Simulation summary

Compound & Space group & Case & Theory & Remark & Result \\
\hline
defect complex of N_O and F near the interface of amorphous Al$_{2}$O$_{3}$ on amorphous InGaZnO$_{4}$ & - & d$_{int}$ = 0.2 Å (in a-InGaZnO$_{4}$, from interface #1) & HISS & one site in one model; includes a wider rearrangement of the stack; an unsure charge correction; its depth differs with its charge; the same calculation in HSE06 missed its lab check & (+6/+4) charge transition level above the VBM of amorphous InGaZnO$_{4}$ 1.39 eV \\
intermediate in the aqueous cleavage of the Si-H bond of Si(SiH3)(SnH3)(OH)-H (a cluster model of SiGeSn) by HF2⁻ & - & 3 further explicit waters, etchant at 1 mol/L, associative path; at this point: adduct & B3LYP-D4/C-PCM & - & silicon–hydrogen separation along the bond to the leaving group 1.476 angstrom; Si-F bond length (entering group) 1.706 angstrom; entering group–reaction centre–leaving group bond angle 98 degrees \\
the gas-phase dissociation Cu(nacnac)(CNMe)⁻ → Cu(CNMe) + nacnac⁻ & - & CNMe: methyl isocyanide, nacnac: N,N'-dimethyl-2,4-pentanediiminato & ωB97M-V//ωB97X-D3(BJ) & not checked against measurements; the ion is at best metastable; a dipole-bound anion wouldn't show in this basis & ΔE$_{diss}$(0 K) 2.35 eV \\
amorphous InGaZnO4 with 6.9 OH per nm² & - & band of the symmetric C-H stretch of CH3 bonded to C (2 modes per cell) at the reacting site before the step O-AlMe(OiPr)* + H2O → O-Al(OH)(OiPr)* + CH4 (earlier: AlMe2(OiPr) monomer binds at O-H and loses Me as CH4), 1.2 nm² cell & PBEsol & such values missed their lab check in r2SCAN+rVV10; one small patch, and a learned potential made the glass & intensity-weighted centroid of the harmonic frequencies 2938 cm⁻¹ \\
polar orthorhombic (Pca21) Hf0.5Zr0.5O2 with Sr on 3.12% of the cation sites, compensating vacancies on 1.56% of the O sites and uncompensated vacancies on 3.12% of the O sites & - & stress-free, one quasi-random Zr16Hf15SrO61 cell, single domain, axis 1 the long one and 3 along the polarization as counted from fluorite & HSE06 & not checked against measurements & 33 component of the piezoelectric stress tensor e -1.00 C/m²; 31 component of the piezoelectric stress tensor e -1.07 C/m²; 32 component of the piezoelectric stress tensor e -1.18 C/m²; 15 component of the piezoelectric stress tensor e 0.06 C/m²; 24 component of the piezoelectric stress tensor e 0.68 C/m² \\
rhombohedral LaAlO3 & R-3c & In on Al's site & r²SCAN with HSE06 band edges + a polaron self-interaction correction & - & zero-phonon line for electron capture in charge state +1 4.77 eV; relaxation energy E$_{rel}$ (electron capture, initial charge +1) 0.99 eV; mean phonon energy E$_{ph}$ for capture of an electron by the +1 charge state 58 meV; lower limit of the Huang-Rhys parameter for electron capture at q = +1 17.0; classical electron capture barrier ΔE$_{b}$ (initial charge +1) 3.59 eV; emission FWHM at 300 K for electron capture in charge state +1 0.63 eV \\
Hf$_{0.5}$Zr$_{0.5}$O$_{2}$ (polar orthorhombic, No. 29) doped with Mg and Nb on 6.25% and 12.5% of the cation sites respectively & - & fully relaxed (zero stress), one Hf$_{13}$Zr$_{13}$Nb$_{4}$Mg$_{2}$O$_{64}$ SQS realization, single ferroelectric domain, Voigt axes 1 ∥ long lattice vector and 3 ∥ P counted from fluorite & PBEsol & not checked against measurements & d$_{33}$ -2.0 pm/V; d$_{31}$ -4.7 pm/V; d$_{32}$ -2.5 pm/V; d$_{15}$ -3.4 pm/V; d$_{24}$ 9.5 pm/V; substrate-clamped piezoelectric response d33,f along c -4.07 pm/V \\
hydroxylated (101) face of α-cristobalite SiO$_{2}$ with 4.9 OH nm⁻² present as single silanols & - & band of the bend of CH bonded to two C and Ir (mixed with the Si-O stretch of OH bonded to Si; the 3rd highest in wavenumber of 5 such; one mode per cell) at the reacting site after the step O-H* + Ir(MeCp)(chd) → O-Ir(chd)* + MeCpH (chd = 1,3-cyclohexadiene), cell covering 1.6 square nanometres & r²SCAN+rVV10 & such values missed their lab check in r2SCAN+rVV10; the product may have lower forms & harmonic frequency 978 cm⁻¹ \\
t-phase ZrO$_{2}$ (P42/nmc) with 12.5% Al (cation-site basis) and 3.12% compensating O vacancies (O-site basis) & - & lattice-matched to the polar phase's (111) plane under 0% biaxial strain, own minimum-energy orientation, cation disorder from a single Zr$_{28}$Al$_{4}$O$_{62}$ SQS & HSE06 on r²SCAN+rVV10 geometries & not checked against measurements; the polar phase is strongly distorted; the tetragonal cell is distorted, and is tetragonal only on average & offset of the highest occupied level from that of the polar Pca2_1 film, aligned at the anions -0.08 eV; conduction-band offset relative to the polar Pca21 film (anion-aligned) -0.01 eV \\
reorganized amorphous Si$_{3}$N$_{4}$ network with fluorine and NH present & - & one impact of a neutral 25 eV Ne atom, incident at 0° to the surface normal, trajectory 1.77 Å from H (height 0.7 Å above the top) and 1.30 Å from a top-level N, 0 K slab, depth zero at the host's highest atom and increasing inward & r²SCAN molecular dynamics & one trajectory, not a mean; a learned potential made the glass & E$_{k}$(projectile) at t = 0.8 fs 25.00 eV; E$_{k}$(projectile) at t = 5 fs 24.88 eV; E$_{k}$(projectile) at t = 9.3 fs 24.01 eV; E$_{k}$(projectile) at t = 13.7 fs 20.34 eV; E$_{k}$(projectile) at t = 18.6 fs 14.80 eV; E$_{k}$(projectile) at t = 23.5 fs 6.47 eV \\
adsorbate-free Rh(111) & - & Cl atom (bonded to Si, and to Rh of the surface; one of 2 alike) of intact adsorbed SiMeCl3, coverage = 1.01/nm2 & PBEsol ΔSCF on r²SCAN+rVV10 geometries & not checked against measurements; at best metastable, as a reacted form is lower & core-level Cl 2p3/2 binding-energy shift (relative to Cl bonded to Si in gaseous SiMeCl3, after adding the adsorbate-free surface's work function) -0.93 eV \\
alpha-Al$_{2}$O$_{3}$ & - & Pt incorporated on the Al sublattice (Pt$_{Al}$), total magnetic moment 1 μB for q = 0 and 2 μB for q = -1 & HISS & from an extrapolated curve; such barriers missed their lab check, and real ones can be far lower & E$_{b}$,p (classical, CC diagram, q = -1 before capture) 2.10 eV \\
glassy GeSe$_{2}$ & - & one H2 molecule, at the minimum-energy site of one simulation cell, centre 3.45 Å from the closest atom of the guest-free glass, closest contact H···Se = 3.25 Å & PBE0-D3(BJ) on r²SCAN+rVV10 geometries & not checked against measurements; a learned potential made the glass & solution energy (relative to the free gas, negative if bound) -0.16 eV \\
aminated monoclinic HfO$_{2}$(001) covered with bridging NH$_{2}$ (3.8 per nm²) and bridging OH (3.8 per nm²) & - & those unreacted O-H bonds that were held in place (1 per cell) around the step N-H* + MoO2Cl2 → N-MoO2Cl* + HCl, cell covering 1.1 square nanometres & finite-field PBEsol & not checked against measurements; the product may have lower forms; each bond is taken as a local mode & ΣI_IR of their stretches (after the step, E ∥ surface normal) 2 km/mol \\
CH$_{3}$CH$_{2}$CH$_{2}$CH$_{3}$* dissociation to CH$_{3}$CH$_{2}$CH$_{2}$CH$_{2}$* + H* at the (100) surface of iridium & - & - & r²SCAN+rVV10//rev-vdW-DF2 & the same calculation in rev-vdW-DF2 missed its lab check & activation barrier relative to the adsorbed reactant 0.34 eV; energy of the activated complex relative to the reactant in the gas phase -0.38 eV \\
wurtzite AlN & P63mc & Zr on Al's site next to Zr on Al's site, charge -1, spin 1/2, about Cs symmetry, nucleus: Al with 4 N at 1.80 to 1.92 Å, 3.2 Å from the atom with the most spin, mean of 2 alike & HSE06 & the isotropic part lacks core polarization & smallest-magnitude principal component of A(²⁷Al) 20.9 MHz; intermediate-magnitude principal value of the ²⁷Al hyperfine tensor 21.0 MHz; principal ²⁷Al hyperfine coupling of largest magnitude 25.2 MHz \\
Ru at the interface of a Σ13 (431)[$\bar{1}$11] symmetric tilt bicrystal of fcc Cu & - & on Cu sites, solute coverage 1.02 atoms/nm² & r²SCAN + Landauer transport & this method missed its lab check on pure metals' clean boundaries; what a magnetic solute adds depends strongly on the functional; the functionals differ on the solute's moment; may not be converged & segregation-induced change in GB specific resistance 0.156 fΩ m²; ASR (area-specific resistance) 0.298 fΩ m²; R̄ 25.6 %; Landauer conductance divided by cross-sectional area 0.8607 ×10¹⁵ S/m² \\
baddeleyite (ZrO$_{2}$) & - & Ir incorporated on the Zr sublattice (Ir$_{Zr}$), charge 0, spin 1/2, about C1 symmetry, nucleus: O with 1 Ir at 2.07 Å and 3 Zr at 2.19 to 2.32 Å, 2.07 Å from the atom with the most spin & HSE06 & - & p-orbital spin population in the atom's PAW sphere 0.032 electrons \\
thermal ALD of Ru on Ru(10-15) from Ru(Me-amd)2(CO)2, then O2, then H2 & - & doses: 10 Pa for 2 s then 100 Pa for 10 s then 100 Pa for 10 s, with 5 s purges, Me-amd: N,N'-dimethylacetamidinate & a mean-field microkinetic model on rev-vdW-DF2 (worse than guessing on published processes) & this model missed its lab check; every site acts as a step edge in the model; the precursor already loosens a ligand as it lands; the model has no sink for the precursor's carbon, so any that stays limits growth; no sign that the precursor is stable; rests on which adsorbates are assumed to crowd each other; the precursor may go on decomposing, so the real window may end far lower; the film may be impure; by-products leave only because the model's crowding weakens their binding & maximum deposition temperature within the ALD window, scanned from 50 to 400 °C 400 °C \\
4H-SiC & P63mc & Sc on Si's site next to interstitial C, on the quasi-cubic site of Si, net spin 0 μB at charge +1 and 1 μB at charge 0 & r²SCAN + one-dimensional multiphonon theory with HSE06 coupling & such values missed their lab check badly, and real capture can be far faster & σ$_{p}$ (direct multiphonon, 300 K, q = 0) 9.4e-17 cm² \\
glassy GeSe & - & reaction Ge-Se + H2 → Ge-H + H-Se of one molecule with one Ge-Se bond, a single 2.4 Å bond, picked for its low product energy, between the attacked Ge (bound to 4 Se) and the leaving Se (bound to 2 Ge, bond angle 94°) & rev-vdW-DF2 on r²SCAN+rVV10 geometries & barely checked against measurements; a learned potential made the glass; probably about 0.2 eV too low, to judge by coupled cluster on molecules & energy of the activated complex relative to the free gas and the bare glass 1.71 eV; activation energy relative to the molecule's lowest-energy state next to the bond 1.49 eV \\
a shorted capacitor of polar (Pca21) Hf0.5Zr0.5O2 (001) between TaC(001) electrodes & - & 8 cation planes thick, ordered alloy, rock-salt TaC strained to fit the film, abrupt single-domain model, polarization counted from cubic fluorite, at the interface that the polarization points toward & r²SCAN+rVV10 & not checked against measurements; the electrode is strained by up to 5.3% & number of contacts per unit area between film Hf and electrode Ta atoms 15.1 per nm²; d$_{min}$(Hf_film–Ta_electrode) 3.19 angstrom; mean contact distance between the film's hafnium and the electrode's tantalum atoms 3.52 angstrom \\
amorphous In-Zn-O with In:Zn = 2:1 & - & O atom (bonded to 3 In and 1 Zn; 3.58 Å from the defect) at interstitial H (charge -1; as a hydroxyl; nearest metals In at 2.4 Å, In at 2.7 Å, In at 2.7 Å, In at 2.8 Å and Zn at 2.8 Å) & HSE06 on r²SCAN geometries & such values missed their lab check; a learned potential made the glass; the structure isn't a minimum in HSE06; it may ionize in a larger cell; metals trap two of the electrons, and in HSE06 such forms are almost never as stable as charge +1 & electric quadrupole coupling constant C_Q of the O-17 nucleus -3.04 MHz \\
amorphous In-Ga-Zn oxide (In:Ga:Zn = 1:4:1) & - & O atom (bonded to 2 In, 1 Ga and 1 Zn; 3.21 Å from the defect) at an O vacancy holding one H (charge +1; as H on metal; the missing O was bonded to 2 Ga and 1 Zn; nearest metals Zn at 1.6 Å, Ga at 1.7 Å, Ga at 3.1 Å, Ga at 3.1 Å and Ga at 3.3 Å) & LAK on r²SCAN geometries & such values missed their lab check; a learned potential made the glass & electric quadrupole coupling constant C_Q of the O-17 nucleus 1.73 MHz \\